HISS predicts that the (Ge_Si–Na_i) defect complex in α-quartz SiO2 (spin state with total moment 1 μB for defect charge 0 and 0 μB for defect charge -1, metastable form of the defect at charge 0) (remark: it has rearranged away from the named sites; one charge is never the lowest (negative U)) has a ΔQ (0/-1) of 3.10 amu^½ Å and a largest atomic displacement between the 0 and -1 charge states of 0.19 Å.